Calculated properties

gaseous BH, name: boron monohydride
functional: ωB97M-V//ωB97X-D3(BJ)
vertical ionization energy: 9.74 eV
adiabatic ionization energy: 9.74 eV

gaseous GaMe(nPr), name: methyl(propyl)gallium
functional: PBE0-D3(BJ)//ωB97X-D3(BJ)
remark: not checked against measurements
vertical ionization energy: 6.78 eV
adiabatic ionization energy: 5.72 eV
vertical electron affinity: 0.47 eV
adiabatic electron affinity: 0.94 eV
anion vertical detachment energy: 1.21 eV

gaseous W(CO)3(N2), name: tricarbonyl(dinitrogen)tungsten
functional: B2GP-PLYP-D3(BJ)//ωB97X-D3(BJ)
remark: not checked against measurements
vertical ionization energy: 8.15 eV
adiabatic ionization energy: 8.11 eV
vertical electron affinity: 1.65 eV
adiabatic electron affinity: 1.71 eV
anion vertical detachment energy: 2.12 eV

gaseous Ir(EtCp)(CO)2, name: dicarbonyl(ethylcyclopentadienyl)iridium
functional: r2SCAN-D4//ωB97X-D3(BJ)
remark: not checked against measurements
vertical ionization energy: 7.39 eV
adiabatic ionization energy: 7.25 eV
adiabatic electron affinity: 0.43 eV
anion vertical detachment energy: 1.20 eV

gaseous SiH2Ph, name: dihydrido(phenyl)silicon
functional: B2GP-PLYP-D3(BJ)//ωB97X-D3(BJ)
remark: not checked against measurements
vertical ionization energy: 7.37 eV
adiabatic ionization energy: 6.65 eV
vertical electron affinity: 0.97 eV
adiabatic electron affinity: 1.41 eV
anion vertical detachment energy: 1.86 eV

gaseous ReF5, name: rhenium pentafluoride
functional: ωB97M-V//ωB97X-D3(BJ)
remark: not checked against measurements
vertical ionization energy: 10.86 eV
adiabatic ionization energy: 10.43 eV
vertical electron affinity: 2.19 eV
adiabatic electron affinity: 3.36 eV
anion vertical detachment energy: 4.22 eV

gaseous Al(SiH3)2, name: bis(silyl)aluminium
functional: PBE0-D3(BJ)//ωB97X-D3(BJ)
remark: not checked against measurements
vertical ionization energy: 7.25 eV
adiabatic ionization energy: 6.44 eV
vertical electron affinity: 1.16 eV
adiabatic electron affinity: 1.76 eV
anion vertical detachment energy: 2.23 eV

gaseous TiMeCl2, name: dichloro(methyl)titanium
functional: PBE0-D3(BJ)//ωB97X-D3(BJ)
remark: not checked against measurements
vertical ionization energy: 8.63 eV
adiabatic ionization energy: 8.25 eV
vertical electron affinity: 1.16 eV
adiabatic electron affinity: 1.51 eV
anion vertical detachment energy: 1.94 eV

gaseous BF3(NCMe), name: (acetonitrile)trifluoroboron
functional: B2GP-PLYP-D3(BJ)//ωB97X-D3(BJ)
remark: not checked against measurements; the double hybrid and the other functionals disagree; an electronic state is unsure
vertical ionization energy: 13.96 eV

gaseous PdCl, name: palladium monochloride
functional: B2GP-PLYP-D3(BJ)//ωB97X-D3(BJ)
remark: not checked against measurements
vertical ionization energy: 9.88 eV
adiabatic ionization energy: 9.85 eV
vertical electron affinity: 2.12 eV
adiabatic electron affinity: 2.12 eV
anion vertical detachment energy: 2.17 eV

gaseous AgCl(PMe3), name: chloro(trimethylphosphine)silver
functional: B2GP-PLYP-D3(BJ)//ωB97X-D3(BJ)
remark: not checked against measurements
vertical ionization energy: 8.98 eV
adiabatic ionization energy: 8.67 eV

gaseous ZrO2, name: zirconium dioxide
functional: CCSD(T)//ωB97X-D3(BJ)
remark: not checked against measurements
vertical ionization energy: 9.22 eV
vertical electron affinity: 1.55 eV
adiabatic electron affinity: 1.66 eV
anion vertical detachment energy: 1.66 eV